Simulation summary

When Zn replacing vanadium (Zn_{V}) in tetragonal LaVO4 (substitution level 1/6) is calculated with r2SCAN+rVV10, the total magnetization of the cell is 3 Bohr magnetons and the maximum local spin moment is 0.577 Bohr magnetons.
When W substituting for Mg in MgCu2SiS4 [Pmn21] (1 in 4) is calculated with DFT-PBEsol, the total magnetization of the cell is 2 Bohr magnetons and the maximum local spin moment is 0.825 Bohr magnetons.
When Bi substituting for Se (site 1 of 4) in Zn3Se2Te [P3m1] (1 in 16) is calculated with DFT (LDA) (remark: doubtful), the total magnetization of the cell is 0.452 Bohr magnetons and the maximum local spin moment is 0.135 Bohr magnetons.
When Si replacing B (SiB) in AlBNP [P3m1] (substitution level 1/9) is calculated with SCAN (remark: doubtful), the total magnetization of the cell is 0.245 Bohr magnetons and the maximum local spin moment is 0.008 Bohr magnetons.
We ran vdW-DF-cx on a neutral Al-site vacancy (VAl) (site 1 of 2) in ScInAlN3 [P3m1] (simulation box of 36 atoms) (remark: doubtful) and found that its total magnetization of the cell is 0.046 Bohr magnetons and its maximum local spin moment is 0.255 Bohr magnetons.
When a neutral H vacancy (site 3 of 5) in InNH5OF4 [P-1] (24-atom cell) is calculated with TASK, the total magnetization of the cell is 1 Bohr magnetons and the maximum local spin moment is 0.689 Bohr magnetons.
We ran DFT-PBEsol on Se replacing Ga (SeGa) in chalcopyrite CuGaS2 (10% Se doping) and found that its total magnetization of the cell is 1 Bohr magnetons and its maximum local spin moment is 0.205 Bohr magnetons.
When Bi substituting for S (site 1 of 3) in BeLa3AlS7 [P63] (1 in 28) is calculated with r2SCAN+rVV10, the total magnetization of the cell is 1 Bohr magnetons and the maximum local spin moment is 0.188 Bohr magnetons.
We ran DFT (r2SCAN) on Ir substituting for Sb in Y3SbO7 [Cmcm] (1 in 4) and found that its total magnetization of the cell is 2 Bohr magnetons and its maximum local spin moment is 1.040 Bohr magnetons.
When a neutral Rb-site vacancy (VRb) (site 3 of 3) in Rb3KCu2P2 [Pm] (simulation box of 32 atoms) is calculated with r2SCAN+rVV10 (remark: doubtful), the total magnetization of the cell is 0.983 Bohr magnetons.
When Cr replacing Mn (CrMn) in FrMnF3 [Pm-3m] (substitution level 1/6) is calculated with DFT-PBEsol, the total magnetization of the cell is 1 Bohr magnetons and the maximum local spin moment is 4.250 Bohr magnetons.
We ran DD-RSH-CAM on a neutral Si-site vacancy (VSi) (site 4 of 5) in Ge9Si5 [Cm] (simulation box of 42 atoms) (remark: doubtful: a hybrid seldom loses a moment, so this one has probably kept a false state from its start) and found that its total magnetization of the cell is 0.000 Bohr magnetons and its maximum local spin moment is 0.000 Bohr magnetons.
We ran DFT-PBEsol on a neutral Al-site vacancy (VAl) (site 4 of 6) in Al6NP4As [Pm] (simulation box of 48 atoms) (remark: doubtful) and found that its total magnetization of the cell is 0.256 Bohr magnetons and its maximum local spin moment is 0.027 Bohr magnetons.
We ran DD-RSH-CAM on Y replacing Mg (YMg) in chalcopyrite MgSiP2 (substitution level 1/10) (remark: doubtful) and found that its total magnetization of the cell is 0.000 Bohr magnetons and its maximum local spin moment is 0.000 Bohr magnetons.
When a neutral Al-site vacancy (VAl) in MnFeAl2 [Fm-3m] (simulation box of 32 atoms) is calculated with DFT (r2SCAN) (remark: doubtful), the total magnetization of the cell is 38.88 Bohr magnetons.
When Br replacing O (BrO) in hafnon (HfSiO4) (substitution level 1/24) is calculated with SCAN, the total magnetization of the cell is 1 Bohr magnetons and the maximum local spin moment is 0.242 Bohr magnetons.
We ran DFT-PBEsol on Mn replacing Cd (MnCd) in Cu2CdGeTe4 [I-42m] (substitution level 1/5) (remark: doubtful: the moment doesn't fit the electron count, so bands are partly filled on this k-mesh) and found that its total magnetization of the cell is 4.478 Bohr magnetons and its maximum local spin moment is 4.118 Bohr magnetons.
We ran r2SCAN+rVV10 on Zn replacing Cu (ZnCu) in YCuO3 [Pbcm] (substitution level 1/8) and found that its total magnetization of the cell is 1 Bohr magnetons and its maximum local spin moment is 0.201 Bohr magnetons.
We ran r2SCAN+D3(BJ) on Co substituting for Ag in AgNCO [P21/m] (1 in 8) and found that its total magnetization of the cell is 2 Bohr magnetons and its maximum local spin moment is 1.815 Bohr magnetons.
We ran r2SCAN+D3(BJ)-ATM on LuGaB2O5N [P1] (close pair) and found that its total magnetization of the cell is 2 Bohr magnetons and its maximum local spin moment is 0.572 Bohr magnetons.
When a neutral Si antisite on the N site (SiN) (next to 2 Si) in SnGeSi4N8 [I-4] (simulation box of 28 atoms) is calculated with DFT-PBEsol, the total magnetization of the cell is 0.969 Bohr magnetons and the maximum local spin moment is 0.165 Bohr magnetons.
We ran DFT-PBEsol on a neutral N vacancy (next to 4 Al) in GaAl2N3 [P31m] (36-atom cell) and found that its total magnetization of the cell is 0.999 Bohr magnetons and its maximum local spin moment is 0.042 Bohr magnetons.
When a neutral Cu interstitial in AmOBr [P4/nmm] (24-atom cell) is calculated with hybrid DFT (HSE06), the total magnetization of the cell is 49 Bohr magnetons and the maximum local spin moment is 5.430 Bohr magnetons.
We ran r2SCAN+D3(BJ) on Fe substituting for Se in beta-GaSe [P63/mmc] (1 in 16) (remark: doubtful: the moment doesn't fit the electron count, so bands are partly filled on this k-mesh) and found that its total magnetization of the cell is 3.126 Bohr magnetons and its maximum local spin moment is 3.137 Bohr magnetons.
When a neutral Co antisite on the Se site (CoSe) in CoPSe [P2_13] (simulation box of 48 atoms) is calculated with DFT (r2SCAN) (remark: doubtful), the total magnetization of the cell is 1 Bohr magnetons and the maximum local spin moment is 1.763 Bohr magnetons.
When a neutral Hg antisite on the Ag site (HgAg) (site 1 of 2) in Ag2HgI4 [I-4] (simulation box of 35 atoms) is calculated with DFT-PBEsol (remark: doubtful), the total magnetization of the cell is 0.250 Bohr magnetons and the maximum local spin moment is 0.070 Bohr magnetons.
When W replacing In (WIn) in pyrochlore In2Si2O7 (substitution level 1/8) is calculated with DFT-PBEsol (remark: doubtful: the moment doesn't fit the electron count, so bands are partly filled on this k-mesh), the total magnetization of the cell is 1.57 Bohr magnetons and the maximum local spin moment is 0.809 Bohr magnetons.
We ran hybrid DFT (HSE06) on C replacing Se (CSe) in zinc-blende BeSe [F-43m] (substitution level 1/27) (remark: doubtful) and found that its total magnetization of the cell is 2 Bohr magnetons.
When Al substituting for Zn in MnZnSnSe4 [Imma] (1 in 4) is calculated with hybrid DFT (HSE06), the total magnetization of the cell is 19.51 Bohr magnetons and the maximum local spin moment is 4.558 Bohr magnetons.
We ran DFT (r2SCAN) on Pt substituting for Au (next to 10 Au and 2 Cr) in CrAu8 [I4/mmm] (1 in 24) (remark: doubtful) and found that its total magnetization of the cell is 13.59 Bohr magnetons.
We ran DFT-PBEsol on Mn replacing Si (MnSi) in orthorhombic ZnSiN2 [Pna2_1] (substitution level 1/8) and found that its total magnetization of the cell is 3 Bohr magnetons and its maximum local spin moment is 2.328 Bohr magnetons.
We ran rMGGAC on Zr replacing Mg (ZrMg) in MgGeP2 [I-42d] (substitution level 1/10) and found that its total magnetization of the cell is 1.998 Bohr magnetons and its maximum local spin moment is 0.846 Bohr magnetons.